Simulation summary

According to LAK on r2SCAN geometries, an O atom (bonded to 1 Ga and 2 Zn; 3.32 Å from the defect) at an O vacancy (charge 0; the missing O was bonded to 2 In, 1 Ga and 1 Zn; nearest metals Ga at 1.5 Å, In at 2.1 Å, In at 2.6 Å, Zn at 2.9 Å and Zn at 3.0 Å) in amorphous indium gallium zinc oxide with an atomic ratio of In:Ga:Zn = 3:2:1 (remark: such values missed their lab check; a learned potential made the glass) has a ¹⁷O QCC (C_Q) of 4.60 MHz.

According to collision theory for hard spheres 5 Å across, the gas-phase reaction Mo(MeCp)(CO)(NO) + SiH(OSiH3)3 → MoH(Si(OSiH3)3)(MeCp)(CO)(NO) (second reactant: a molecular model of a hydride; surface modeled: silica) (remark: not checked against measurements; no saddle was found, and the real rate may be far lower; a second search found a slower path, over a saddle) has a log10 of an upper limit on the rate constant (cm³ molecule⁻¹ s⁻¹) at 100 °C in the high-pressure limit of -9.7, a log10 of an upper limit on the rate constant (cm³ molecule⁻¹ s⁻¹) at 200 °C in the high-pressure limit of -9.6, a log10 of an upper limit on the rate constant (cm³ molecule⁻¹ s⁻¹) at 300 °C in the high-pressure limit of -9.6 and a log10 of an upper limit on the rate constant (cm³ molecule⁻¹ s⁻¹) at 400 °C in the high-pressure limit of -9.5.

At the r2SCAN+rVV10 level, TiO2:S (α-PbO2 structure, 1 S_O in the 16-f.u. cell) (P1 space group, no applied stress) (remark: not checked against measurements; the α-PbO2-type cell's phonons weren't tested) shows an average bond length dav of Ti of 1.941 angstrom and a CN_eff(Ti) of 5.3.

At the HISS level, manganese at the indium position in bixbyite indium sesquioxide (Ia-3) (indium site having 6 oxygen neighbours, mean distance 2.19 Å, excess of spin-up over spin-down worth 3 μB at charge +1 and 4 μB at charge 0, charge +1 relaxed to a metastable form) (remark: the host also self-traps holes; such barriers missed their lab check, and real ones can be far lower) shows a classical barrier for hole capture at charge state 0 (configuration-coordinate diagram) of 0.03 eV and a Marcus barrier for hole capture in charge state 0 of 0.00 eV.

At the r2SCAN level, a Ga atom (bonded to 4 O; 3.56 Å from the defect) at an O vacancy (charge +2; the missing O was bonded to 2 Ga and 1 Zn; nearest metals Zn at 2.2 Å, Ga at 2.7 Å, Ga at 3.3 Å, Ga at 3.5 Å and Zn at 3.5 Å) in amorphous Ga-Zn-O with Ga:Zn = 2:1 (remark: such values missed their lab check; a learned potential made the glass) shows a ⁷¹Ga C_Q of -12.0 MHz and an asymmetry parameter of the nuclear quadrupole interaction of 0.74.

According to HSE06, cobalt at the hafnium position in ordered Hf0.5Zr0.5O2 (Pc) (polar orthorhombic phase, Hf and Zr in alternate (001) planes, charge +1, spin 1, about C1 symmetry, nucleus: Zr with 7 O at 2.08 to 2.29 Å, 3.63 Å from the atom with the most spin) (remark: hardly checked against measurements for such a metal; a lower, rearranged state exists; the ground state is unsure; the isotropic part is numerically unsure by about 3 MHz; the isotropic part lacks core polarization) has a ⁹¹Zr isotropic hyperfine coupling constant of -2.41 MHz.

At the r2SCAN on r2SCAN+rVV10 geometries level, a surface Hf atom (bonded to 4 O and 2 F, and to F of the adsorbate; 1.1 Å below the adsorbate-free surface's top heavy atom) beside intact adsorbed CF4 on F-terminated monoclinic HfO2(001) (7.6 bridging F/nm²) (0.95 nm⁻² coverage) (remark: one of several forms of this termination; the surface is metastable, as it has a lower form) shows a Bader atomic charge q(Hf) in the electronic ground state of 2.65 e and a Hf Bader charge (core-hole state, incl. hole charge) of 2.83 e.

According to HSE06 on r2SCAN geometries, a Ga atom (bonded to 5 O; 3.40 Å from the defect) at interstitial H (charge +1; as a hydroxyl; nearest metals Zn at 2.2 Å, In at 2.4 Å, In at 2.6 Å, Ga at 2.6 Å and In at 2.9 Å) in amorphous In-Ga-Zn oxide (In:Ga:Zn = 3:1:1) (remark: such values missed their lab check; a learned potential made the glass; the sign means little, as η is near 1) has a ⁷¹Ga C_Q of -9.5 MHz.

According to DD-r2SCAN, tantalum in an interstitial position in wurtzite gallium(III) nitride (P6_3mc) (spin-polarized, total moment 0 μB at charge state +5 and 1 μB at charge state +4) (remark: the same atoms are lower as another defect; an unsure charge correction; such values missed their lab check) has a photon energy of vertical emission on electron capture at charge +5, if radiative of 2.05 eV, a vertical excitation energy from the defect level to the CBM, initial charge state +4 of 3.60 eV, a vertical emission energy for radiative hole capture at charge state +4 of 0.09 eV and a vertical excitation energy from the VBM to the defect level, initial charge state +5 of 1.64 eV.

At the B3LYP-D4/C-PCM level, the second intermediate in the aqueous oxidation of the Si-C bond of SiF3-CH2SiH3 (a cluster model of SiC or SiCO) by HO2⁻ (3 further explicit waters, etchant at 1 mol/L, multistep oxidation; at this point: adduct) shows a r(Si–C_leaving) of 1.910 angstrom.

According to r2SCAN, nitrogen at the oxygen position in A-lanthanum(III) oxide (spin-polarized, total moment 1 μB at charge state +2 and 0 μB at charge state +1) (remark: one charge is never the lowest (negative U); such values missed their lab check) has an emission FWHM at 0 K for electron capture in charge state +2 of 0.47 eV.

At the r2SCAN level, a Zn atom (bonded to 4 O; 3.99 Å from the defect) at an O vacancy (charge +2; the missing O was bonded to 1 Ga and 3 Zn; nearest metals Zn at 2.3 Å, Zn at 2.4 Å, Zn at 2.5 Å, Ga at 3.1 Å and Zn at 3.4 Å) in amorphous Ga-Zn-O with Ga:Zn = 1:5 (remark: not checked against measurements; a learned potential made the glass; includes a lasting rearrangement of the glass; without the cell's charged background, about 0.2 eV higher per unit of positive charge; with the core hole its sign may differ) shows an initial-state Zn 1s core-level binding energy shift relative to the Zn average in the defect-free film of -0.51 eV and an initial-state zinc 1s core-electron binding energy minus that of the same atom without the defect of 0.12 eV.

According to r2SCAN-D4//rev-vdW-DF2, solid Au(C9H18N2)(hmds) (C9H18N2 has SMILES CC(C)N1[C-]=[N+](C(C)C)CC1) (C2/c phase, molecular solid, 2 formula units in each primitive cell) (remark: the same calculation in rev-vdW-DF2 missed its lab check on differences between like compounds; melting and decomposition are ignored; this method overstates metal-organics' vapor pressures, on average over tenfold) has a log10 vapour pressure (Pa) at 25 °C of -3.7, a log10 vapour pressure (Pa) at 125 °C of 2.1, a log10 vapour pressure (Pa) at 175 °C of 3.9, a log10 vapour pressure (Pa) at 225 °C of 5.4 and a sublimation point at 1 Torr of 400 K.

According to r2SCAN, a single interstitial Mn atom in a-Si3N4 (+1 charge state, Fermi level at the middle of the gap, averaged over supercells using the most stable site in each) (remark: not checked against measurements; a learned potential made the glass; the guest binds to a flaw of the glass in some cells) has a solution energy relative to bulk Mn of 0.38 eV and a dissolution energy with respect to a free Mn atom of -2.85 eV.

According to r2SCAN+rVV10, ZrSSe (Se-Zr-S upward) on ZrSe2, AbC CaB stacked heterobilayer (stacking listed bottom to top, anions in uppercase, layers strained to a common in-plane lattice constant) (remark: not checked against measurements) has a relative stacking energy (AbC AbC taken as zero) of 84.64 meV per unit cell, a vertical separation between the closest atomic planes of neighboring layers of 3.702 angstrom and a potential step ΔV (upper minus lower vacuum) of 93.1 mV.

At the PBE0-D3(BJ)/SMD//B3LYP-D4 level, the reaction Al(OH)2(H2O)-OAl(OH)2(H2O) + CH3COOH (aq, Al-O cleavage, Al2O3 cluster model) (with 3 extra explicit water molecules and 1 M etchant, route where the new group first attaches to the metal) (remark: this method missed its lab check; the metal has fewer neighbors than in many solids, so may react far more easily than its film; the metal may hold too few waters; ωB97M-V's barriers on metals are below measured ones; forms with a further bridge, which can be much lower, were left out) shows a decadic logarithm of the Eyring–Polanyi rate per bond in s⁻¹ at 25 °C with etchant at 1 mol dm⁻³ of 3.6.

According to r2SCAN+rVV10, an I atom (bonded to H, and to Cu of the surface) of intact adsorbed HI on pristine Cu(111) (1.14 nm⁻² coverage) (remark: at best metastable, as a reacted form is lower) has an I–H bond length of 1.63 angstrom, an I–Cu bond length to the surface of 2.73 angstrom and a z − z(top heavy atom of the adsorbate-free surface) of 2.8 angstrom.

According to r2SCAN+rVV10, rock-salt ZnO co-doped with 16.7 at.% Li and 16.7 at.% Ga (cation basis) (zero external stress, random alloy modelled by one Zn32Li8Ga8O48 SQS) has a CN_eff(Zn) of 5.8, an average first-shell bond length of Zn of 2.112 angstrom, a CN_eff(Ga) of 5.9, an average first-shell bond length of Ga of 2.004 angstrom, a CN_eff(Li) of 5.8 and an average first-shell bond length of Li of 2.146 angstrom.

According to r2SCAN+rVV10, the band of the Si-H stretch of SiH bonded to three Si (4 modes per cell) at the reacting site after the step BCl3(g) → BCl2* + Cl* (at two bonded surface atoms (bare Si and bare Si)) on otherwise H-saturated Si(110) surface (slab model with a cell area of 1.3 nm²) (remark: not checked against measurements; the product may have lower forms) has an IR band intensity per simulation cell (electric field along the surface normal) of 19 km/mol.

At the PBEsol on rescaled r2SCAN geometries level, a free-standing 0.97 nm diameter [0001] nanowire of Pd2Al3 (P-3m1) (24 atoms per repeat, as Al14Pd10, 300 K, current along the wire) (remark: not checked against measurements) shows a conductance in the ballistic limit of 6.35 G₀, a Sharvin conductance per unit cross section GSh/A of 0.668 ×10¹⁵ S/m², a ballistic conductance per area normalized to the bulk value of 1.45 and an electrical conductivity normalized to the bulk value for the same constant relaxation time of 0.946.

According to ωB97M-V/C-PCM//B3LYP-D4, the wet-etch reaction in which aqueous F⁻ breaks the Si-Si bond of silicon modeled as a SiF3-SiH2SiH3 cluster (3 additional explicit water molecules, 1 M etchant, associative mechanism) (remark: this method missed its lab check) has a maximum Gibbs energy rise from the reactants or any minimum to a later transition state at 25 °C of 63.7 kJ mol⁻¹ and a decadic logarithm of the Eyring–Polanyi rate per bond in s⁻¹ at 25 °C with etchant at 1 mol dm⁻³ of 1.6.

At the r2SCAN level, nickel diffusion by exchange with a vacancy in molybdenum monocarbide (P-6m2) (occupying the C lattice site, associated with a missing C atom) (remark: this method missed its lab check) shows a diffusion activation energy at constant vacancy concentration of 1.73 eV.

According to r2SCAN+rVV10, the band of the bend of OH bonded to two Al (mixed with the Al-O stretch of O bonded to two Al and Zn; the 3rd highest in wavenumber of 4 such; 4 modes per cell) at the reacting site after the step O-SiMe3* + ZnEt2 → O-ZnEt* + SiMe3Et (earlier: SiMe3(NMe2) binds at O-H and loses NMe2 as HNMe2) on α-Al2O3(0001) (hydroxylated, bridging OH: 15.3 nm⁻²) (slab model with a cell area of 1.4 nm²) (remark: such values missed their lab check in r2SCAN+rVV10; the product may have lower forms; less sure, as it couples to atoms that were held) has a harmonic wavenumber of the lowest mode in the band of 797 cm^-1 and a highest harmonic normal-mode frequency within the band of 818 cm^-1.

At the RPBE//rev-vdW-DF2 level, the reaction Ir(acac)3* → Ir(acac)2* + acac* on Ir(211) predosed with 1.1 acac per nm² (1.82 nm² cell, acac: acetylacetonate) (remark: DFT didn't follow the whole path; the clean surface's value is doubtful; it binds differently on the clean surface) shows a transition-state destabilisation relative to the clean surface, both energies referenced to the gas (positive = less stable) of 1.13 eV.

At the r2SCAN on HSE06 geometries level, Cr on Si's site in zinc-blende SiGe (F-43m) (an ordered alloy, charge 0, spin 1, about Td symmetry, nucleus: Si with 4 Ge at 2.40 Å, 6.79 Å from the atom with the most spin, mean of 12 alike) (remark: may be spin-contaminated; the isotropic part lacks core polarization) shows a ²⁹Si Fermi contact term of -0.76 MHz and a ²⁹Si anisotropic HFCC A_aniso (A∥ = A_iso + 2A_aniso) of 0.07 MHz.

At the HSE06 level, a near-interfacial V_Si center in an Al2O3-on-Si(001) stack (3.0 Å into the Si from interface 2, the lower (001) face of Si against Al2O3, at a site bonded to 4 Si) (remark: one site in one model; a metastable level; includes a wider rearrangement of the stack; not converged with the cell's size; an unsure charge correction; this method missed its lab check) shows a (-3/-4) charge transition level above the Si VBM of 1.02 eV, a depth of the (-3/-4) transition level below the Si conduction band edge of 0.11 eV, an ε(-3/-4) − E_VBM, a-Al2O3 of 4.43 eV and a thermodynamic transition level (-3/-4), energy below the conduction band minimum of amorphous Al2O3 of 1.00 eV.

According to r2SCAN+rVV10, single Ca atom on freestanding pristine monolayer 1T-ZrS2 (where the atom settles on the sheet) has a Bader effective charge of Ca, positive for electron loss of 1.53 e and a minimum Ca–S separation of 2.60 angstrom.

At the r2SCAN level, an In atom (bonded to 5 O; 3.17 Å from the defect) at interstitial H (charge -1; as a hydroxyl; nearest metals Zn at 2.5 Å, In at 2.5 Å, Zn at 2.5 Å, In at 2.9 Å and Zn at 3.1 Å) in amorphous In-Zn oxide (In:Zn = 2:1) (remark: such values missed their lab check, which had only other elements; a learned potential made the glass; it may ionize in a larger cell; metals trap two of the electrons, and in HSE06 such forms are almost never as stable as charge +1) shows a ¹¹⁵In quadrupole coupling C_Q (eQV_zz/h) of 124 MHz and an asymmetry parameter of the nuclear quadrupole interaction of 0.67.

According to ωB97M-V//r2SCAN+rVV10, the ligand transfer F* + AlCl(CH3)2 → Cl* + AlF(CH3)2, which hands Cl to a top Zn atom (originally bonded to 5 F; already with 1 Cl in place of as many F) on (110) surface of ZnF2 (in-plane supercell area: 1.65 nm2) (remark: not checked against measurements; other bonds change too) has a final-state energy before desorption, relative to the separated reactants of -1.78 eV.

At the ωB97M-V//ωB97X-D3(BJ) level, the gas-phase dissociative electron attachment e⁻ + Pd(OH)(hfac) → Pd(OH)⁻ + hfac (hfac: hexafluoroacetylacetonato) (remark: not checked against measurements) shows a thermochemical threshold at 0 K of 1.66 eV.

At the transition-state theory on r2SCAN+rVV10 level, the reaction Ta-N + H2 → Ta-H + H-N of one molecule with one Ta-N bond in Ta3N5 with an amorphous structure (for one 2.01 Å bond chosen as representative, with 6 N around the Ta under attack and 4 Ta around the leaving N, at 87°, 94° and 152° to the bond) (remark: not checked against measurements; a learned potential made the glass; the search is unsure in glasses with a metal; the attacked bond doesn't fully break; no tunnelling or back reaction) shows a log₁₀ of the elementary-step rate constant in s⁻¹ once the molecule has reached the bond, at 400 °C of 0.3, a log10 per-bond rate (s⁻¹, equilibrated with 1 bar of gas, 400 °C) of -8.4, a log₁₀ of the elementary-step rate constant in s⁻¹ once the molecule has reached the bond, at 900 °C of 5.2 and a log10 per-bond rate (s⁻¹, equilibrated with 1 bar of gas, 900 °C) of -2.1.

According to LAK on r2SCAN geometries, a Zn atom (with a share of the trapped electrons; neighbours O at 1.97, 2.05 and 2.07 Å; nearest metal Zn at 2.50 Å; 1.58 Å from the defect) at an O vacancy with one H 2.9 Å away (charge -1; as H on metal; the missing O was bonded to 4 Zn; the metals nearest to the vacant site are Zn at 1.1 Å, Zn at 1.6 Å, Zn at 2.2 Å, Zn at 3.2 Å and Zn at 3.3 Å) in amorphous indium gallium zinc oxide with an atomic ratio of In:Ga:Zn = 1:1:4 (remark: such values missed their lab check; a learned potential made the glass; metals trap two of the electrons, and in HSE06 such forms are almost never as stable as charge +1; includes a lasting rearrangement of the glass) has a ⁶⁷Zn quadrupole coupling constant (C_Q) of -12.3 MHz and an asymmetry parameter of the nuclear quadrupole interaction of 0.09.